Simulation summary

## Ca on Ga's site with added H near the interface of Al2O3 on GaN(0001), 3.3 Å into the GaN from interface 1, the Ga face, (0001), of GaN against Al2O3
DFT-r2SCAN results
remark: one site in one model; shallow levels aren't counted; its depth differs with its charge
sole stable charge state within the GaN band gap: 0.00 e

## V_N–O pair near the Si3N4/GaN heterointerface on the polar faces, 1.4 Å into the GaN from interface 1, the Ga face, (0001), of GaN against Si3N4
HISS results
remark: one site in one model; shallow levels aren't counted
sole stable charge state within the GaN band gap: 1 e